Compound, System, Theory, Remark, Result
lone Co adatom on stepped Au(111) at the B step (triangular microfacet), -, RPBE, the same calculation in r2SCAN+rVV10 missed its lab check on barriers, "diffusion barrier for hops on the terrace above the step 0.102 eV; diffusion barrier for hopping along the lower step edge 0.262 eV; hopping barrier for interlayer transport down the step, measured from the upper-edge site 0.407 eV; Ehrlich–Schwöbel barrier via hopping (saddle-point energy at the step minus that on the terrace) 0.257 eV; interlayer diffusion barrier by the exchange (push-out) mechanism, from the upper step edge 0.058 eV; Ehrlich–Schwöbel barrier via atomic exchange (saddle-point energy at the step minus that on the terrace) -0.092 eV"
clean m-HfO2(001), "O atom (bonded to 2 O) of intact adsorbed O3, areal coverage of 0.95 per square nanometer", r²SCAN on r²SCAN+rVV10 geometries, "the surface is metastable, as it has a lower form; at best metastable, as a reacted form is lower; a bond of the surface opens; less sure, as electrons probably drifted into a level that the hole pulls down", "final-state Bader charge of O, including the core-hole charge 0.06 e; number of electrons gained by the adsorbate on core-hole formation from Bader analysis, which overestimates the charge transfer 0.54"